First-principles data

We ran HSE06+D3(BJ) on monoclinic ordered HfS1.5Te0.5 (No. 12) (uniaxial [010] strain of +2%, laterally clamped) and found that its calculated band gap is 0.70 eV.
When cubic Pb2ScBiO6 (No. 225) is calculated with TPSS, the calculated band gap is 2.00 eV.
We ran DFT-r2SCAN on orthorhombic Sc8BiSbTe6 (No. 42) and found that its calculated band gap is 0.00 eV.
We ran HSE06+D3(BJ) on trigonal VWS3Se (No. 156) (P = 4 GPa) and found that its calculated band gap is 0.00 eV.
When Cu2NiO2 (C2/c) (spins up-down-up-down) is calculated with r2SCANh (remark: doubtful), the calculated band gap is 1.49 eV.
When NaP3O8 (C2/m) (-2% uniaxial strain along [001]) is calculated with DFT-HSE06, the calculated band gap is 6.81 eV.
When trigonal PtCu5Al4 (No. 156) (biaxially strained by -3.6% in the (0001) plane, cell otherwise fixed) is calculated with DFT-r2SCAN, the calculated band gap is 0.00 eV.
When monoclinic Mg2ZrTaN4 (No. 10) is calculated with HSEsol+SOC, the calculated band gap is 0.00 eV.
When monoclinic Ca4HfPtO8 (No. 10) is calculated with DFT-PBEsol, the calculated band gap is 1.27 eV.
When cubic LiNbRuPb (No. 216) is calculated with r2SCANh, the calculated band gap is 1.19 eV.
We ran DD-PBE0 on Cs2SnCl3Br (I4mm) (remark: doubtful: differences from other cells or methods may come from unequal k-meshes, smearings or other settings) and found that its calculated band gap is 3.01 eV.
We ran DFT-HSE06 on rhombohedral MgPb3S3Se (No. 160) and found that its calculated band gap is 0.72 eV.
When triclinic In5AlAs2P4 (No. 1) (under biaxial strain of +1% in the (010) plane) is calculated with DFT-HSE06, the calculated band gap is 1.39 eV.
When trigonal ZrAs2O6F2 (No. 164) (uniaxial strain ε = +1.2% along [0001]) is calculated with r2SCAN+D3(BJ) (remark: doubtful: it relaxed to a cell whose proportions differ from the given one's by over 8%), the calculated band gap is 4.45 eV.
When tetragonal XeF4 (No. 87) (shear strain of +1.5% between the [001] and [110] directions) is calculated with DD-r2SCANH, the calculated band gap is 7.93 eV.
We ran r2SCANh on rhombohedral InAl3Sb2As2 (No. 160) and found that its calculated band gap is 0.58 eV.